SmIr₂Ge₂ (samarium iridium germanide) (space group P4/nmm) by DFT (r2SCAN) (remark: metallic, and in good metals electrons carry most of the heat) → Wiedemann–Franz electronic thermal conductivity at 300 K 15 W/(m K), K/G 3.06, longitudinal sound velocity 4.45 km s⁻¹, transverse sound velocity 2.12 km s⁻¹, mean sound velocity v_m 2.39 km s⁻¹, Debye temperature θ_D 271 K, theoretical minimum κ_L 0.70 W/(m K)